DFT results

Task: estimate the LDA result for MnAlSn (space group #129) (↑↓↑↓ spin order) (remark: doubtful).
Answer: energy relative to the parallel start 147.4 meV per Mn atom

Task: estimate the HSEsol result for La2GaAl2Sn (space group #187).
Answer: calculated band gap 0.00 eV

Q: What does HSEsol give for MgCrF5 (space group #15)?
A: The largest spin moment on one atom is 2.853 μB.

Q: What does PBEsol give for Ba3Sc2Bi4 (space group #12) (biaxially strained by +1.5% in the (100) plane, cell otherwise fixed) (remark: doubtful: the gap is so narrow that the bands may be inverted)?
A: The mean electron mass is 0.71 m_e.

Q: What does r2SCAN give for Cu2InGa4 (space group #12) ((100) biaxial strain, ε = -1.5%)?
A: The longest distance from Ga to its first shell of neighbours is 3.103 Å and the strain normal to the (100) plane is 1.356 %.

Task: estimate the r2SCAN result for AgSeO3 (space group #11).
Answer: calculated band gap 1.05 eV

Task: estimate the LDA result for Al2Ti2O7 (space group #12).
Answer: hole mass (harmonic mean over directions) 1.434 m_e

Q: What does PET-OMat-S (machine-learned potential) give for Fe6NiGe (space group #123) (remark: doubtful: it relaxed to a cell whose proportions differ from the given one's by over 8%)?
A: The elastic constant C44 is 103.9 GPa, the Poisson's ratio (Hill average) is 0.358, the longitudinal speed of sound in a polycrystal is 5.037 km/s, the transverse speed of sound in a polycrystal is 2.366 km/s and the elastic Debye temperature is 349.4 K.